crystal; symmetry; case; functional; remark; E_f [eV]
RuAl₁₂; Im3̄, no. 204; neutral aluminum-site vacancy, supercell size: 26 atoms, chemical potential limit: Al-rich; MS-PBEl; doubtful: it includes the strain energy of another functional's geometry; 0.96